DFT results

compound & space group & system & theory & remark & result \\
\hline
unsupported (101) nanosheet comprising 5 cationic layers of t-Hf$_{0.5}$Zr$_{0.5}$O$_{2}$ (P42/nmc) & - & indices based on a 3.6 × 3.6 × 5.2 Å unit cell, layered Hf/Zr ordering, 1 adsorbed HF per face, 45 Å² surface cell & r2SCAN on r2SCAN+rVV10 geometries & not checked against measurements; the bare film is only metastable & energy change from the bare film (per HF taken up, negative if favorable) -2.344 eV \\
O vacancy with 2 N in place of 2 O beside it near the interface of amorphous HfO$_{2}$ on amorphous SiO$_{2}$ & - & d$_{int}$ = 0.3 Å (in a-HfO$_{2}$, from interface #1) & HISS & one site in one model; a lower structure may be missing; includes a wider rearrangement of the stack; not checked against measurements & passivation reaction energy (negative if exothermic) exchanging atoms with N2 molecules and O2 molecules (Fermi level at mid-gap of amorphous HfO2) 6.68 eV \\
non-crystalline In-Ga oxide of metal composition In:Ga = 3:1 & - & O atom (bonded to 3 In; to 4 In without the defect; 2.37 Å from the defect) (the lower in coupling of 2 such) at interstitial H (charge -1; as a hydroxyl; nearest metals In at 2.4 Å, In at 2.6 Å, In at 2.8 Å, In at 2.8 Å and In at 3.5 Å) & HSE06 on r2SCAN geometries & such values missed their lab check; a learned potential made the glass; it may ionize in a larger cell; metals trap two of the electrons, and in HSE06 such forms are almost never as stable as charge +1; includes a lasting rearrangement of the glass & quadrupole coupling C_Q of ¹⁷O 4.36 MHz \\
gaseous Sb(SMe)3 & - & name: tris(methanethiolato)antimony & ωB97M-V//ωB97X-D3(BJ) & - & Sb 5p share of the extra electron's orbital in the relaxed anion 60 %; S 3p share of the extra electron's orbital in the relaxed anion 34 %; root-mean-square radius of the extra electron's orbital in the relaxed anion 2.3 Å \\
reaction Ru(C2H5)Cp(CO)2* → Ru(cyclo[CCHCHCHCH])(C2H5)(CO)2* + H* on Ru(10-15) & - & - & harmonic transition-state theory on RPBE//rev-vdW-DF2 & an adsorbate's ring lies on the surface, and has nearly left its metal & log10 of the backward rate constant in s⁻¹ (300 °C, per site at unit coverages) -1.1 \\
MgAl2O4 spinel & Fd-3m & interstitial Ta & HSE06 & a lower state may be missing; a charge may not be stable; this method missed its lab check & lowest stable charge -2 e \\
amorphous Al$_{2}$O$_{3}$ on an amorphous SiO$_{2}$ substrate & - & O atom (bonded to 3 Al at 1.80 to 1.81 Å; 2.7 Å from the defect's centre; 0.5 Å into the amorphous Al2O3 from the interface) at interstitial H (charge -1; 1.4 Å into the amorphous SiO2 from the interface) in a stack & HSE06 & one small model of the interface & intrinsic-atomic-orbital (IAO) charge of O (ground state) -0.91 e \\
nitrogen interstitial close to the SiO$_{2}$/Si$_{3}$N$_{4}$ interface & - & in a-Si$_{3}$N$_{4}$, 1.3 Å from interface 1, bonded to 1 N + 1 Si for q = +1 and 1 N + 2 Si for q = -1 & HSE06 & one site in one model & net spin moment (charge state +1) 0.00 μB; length of the N atom's shortest bond, to N (charge state +1) 1.230 Å; intrinsic atomic orbital (IAO) charge of the N atom (charge state +1) -0.28 e \\